La2FeSi in R3m was studied in r2SCAN+rVV10, where its ρλ product along the least favorable axis equals 105 ×10⁻¹⁶ Ω m².